Calculated properties

* MoOs3 [Pmmn]: HSE12s calculated VBM–CBM gap 0.00 eV
* LaGa [Pm-3m]: PBEsol calculated VBM–CBM gap 0.00 eV
* In₇GaSe₅S₃ [P3m1], pressure: 3 GPa: r2SCANh calculated VBM–CBM gap 1.35 eV
* C₂H₆IBi [Pbca]: DD-PBE0+SOC calculated VBM–CBM gap 3.99 eV
* Hg₃CdS₂Se₂ [Cmm2], fixed Hg₃ZnS₂Se₂ cell: B1WC (remark: doubtful: the gap is so narrow that the bands may be crossed or inverted) calculated VBM–CBM gap 0.14 eV
* Zr2Sn2S5Se3 [P3m1]: rev-vdW-DF2 calculated VBM–CBM gap 0.44 eV
* Pt₂Ga₅ [R-3m]: HISS+SOC calculated VBM–CBM gap 0.00 eV
* Ag₇In [Fmmm], fixed Ag₇Al cell: HSE06 calculated VBM–CBM gap 0.00 eV